Crystal & Symmetry & System & Theory & Result \\
\hline
elemental silicon & Fd$\bar{3}$m & ordered alloy with Sn on 1 of 32 Si sites, neutral Si31Sn cell of symmetry I-43m, in tension along [111], other stresses relaxed & r2SCAN & true tensile stress (at 15% tensile strain) 19.8 GPa; true tensile stress (at 17.5% tensile strain) 20.4 GPa; true tensile stress (at 20% tensile strain) 20.3 GPa; true tensile stress (at 22.5% tensile strain) 6.96 GPa \\
aluminium nitride & P6$_3$mc & wurtzite structure, in tension along [10-11], other stresses relaxed & RPBE & true tensile stress (at 15% tensile strain) 35.7 GPa; true tensile stress (at 17.5% tensile strain) 38.8 GPa; true tensile stress (at 19% tensile strain) 39.3 GPa; true tensile stress (at 19.7% tensile strain) 39.3 GPa; true tensile stress (at 20% tensile strain) 39.1 GPa; true tensile stress (at 20.6% tensile strain) 38.4 GPa \\